compound; theory; d_min(O–Mo), adsorbate O to surface Mo [angstrom]; d_min(Si–Mo), adsorbate Si to surface Mo [angstrom]; oxygen–silicon bond length in the adsorbate [angstrom]
SiO* on Mo(111); rev-vdW-DF2; 1.96; 2.56; 1.70